Simulation summary

| compound | symmetry | system | theory | result |
|---|---|---|---|---|
| Al5N2As3 | R3m, No. 160 | in the unit cell of Ga5N2As3 | DFT-r2SCAN | D(E) averaged from about 0.2 eV below to about 0.2 eV above EF 0.056 states/eV per atom |
| LiY2Ag | P4/mmm, No. 123 | - | PET-MAD-S 1.6 (machine-learned potential) | Voigt–Reuss–Hill shear modulus 21.55 GPa; VRH-averaged elastic modulus E 55.38 GPa; C11 66.46 GPa; C12 33.62 GPa; C13 31.22 GPa; C33 62.13 GPa |